Calculated properties

compound & symmetry & method & theoretical least direct gap [eV] & theoretical band gap with spin-orbit coupling [eV] \\
\hline
CoMnIO6 & P-31c, no. 163 & HSE06 & 3.42 & 3.37 \\